Task: estimate the r2SCAN+rVV10 result for KHBr$_{2}$ (space group I4/mcm).
Answer: mass per unit volume 3.13 g/cc and cohesive energy of the solid 2.70 eV per atom

Task: estimate the r2SCAN result for NdZnAsO (space group P4/nmm).
Answer: mass per unit volume 6.78 g/cc and energy above the convex hull of competing phases -92 meV per atom